| compound | space group | system | theory | remark | result |
|---|---|---|---|---|---|
| (101)-oriented CuBi2 surface | I4/mcm, #140 | 11.0 Å slab | PBE | doubtful: it includes the strain energy of another functional's geometry | surface energy per unit area 0.27 J/m² |
| ScInAl2O6 | Cm, #8 | - | PBE | doubtful: it includes the strain energy of another functional's geometry | E_mix (ref. InAlO3 and ScAlO3, both C2/m) 5.517 meV atom⁻¹ |